Within PBEsol, C₂W (R3̄m) is found to have an elastic Debye temperature θD of 446.5 K.

In₂MoO₆ (I4̄2m) was studied in LAK, where its formation energy from the elements equals -2.07 eV atom⁻¹.

Within mBEEF, CuF₆Si (P3̄1c) is found to have a magnetic moment per atom of 0.12 μB per atom.

GaNiTa (P6̄2m) was studied in LDA (remark: doubtful: it includes the strain energy of another functional's geometry), where its formation energy from the elements equals -0.37 eV atom⁻¹.

Within AM05, AlIn₅P₃Sb₃ (Amm2) (ε_[010] = +2.4%, uniaxial) is found to have a DOS within ~0.4 eV of EF of 0.390 states/eV per atom.

CoCrMn₂ (Fm3̄m) was studied in PBEsol+DMFT, where its largest long-lived d-shell local moment in the paramagnetic state equals 1.629 μ_B, its largest instantaneous d-shell magnetic moment equals 2.538 μ_B and its effective mass enhancement equals 3.003.

Pd₁₂VW₂ (I4/m) was studied in r2SCAN, where its formation energy from the elements equals -0.12 eV atom⁻¹.

Zn2SnSiP4 (I-4) was studied in LDA, where its formation energy from the elements equals -0.22 eV atom⁻¹.

Fe₂GaNi₁₂Sn (I4/mmm) was studied in MS-B86bl (remark: doubtful: it includes the strain energy of another functional's geometry), where its formation energy from the elements equals -0.18 eV atom⁻¹.

Within PBEsol, CuRuZn₂ (Fm3̄m) is found to have a DOS within ~0.2 eV of EF of 0.304 states/eV per atom, a mean Fermi velocity ⟨vF⟩ of 6.176 10⁵ m/s and an energy relative to the P4/mmm phase of 85.69 meV atom⁻¹.

Within r²SCAN+D3(BJ), BiFS (P3m1) is found to have a calculated direct gap Eg,dir of 1.862 eV.

Within r2SCAN, AuNi₂ (P3̄m1) is found to have a formation energy from the elements of 0.19 eV atom⁻¹.